Simulation summary

Ru(0001)-p(2×2)-O (θ = 1/4, hcp sites), surface Ru atom (bonded to H and 9 Ru; 1.2 Å below the adsorbate-free surface's top heavy atom; one of 2 alike) beside intact adsorbed HfCp(NMe2)3, coverage 0.99 per nm² | r2SCAN on r2SCAN+rVV10 geometries | Q_Bader of Ru (ground state) 0.01 e | final-state partial charge on Ru from Bader analysis, including the charge of the core hole -0.27 e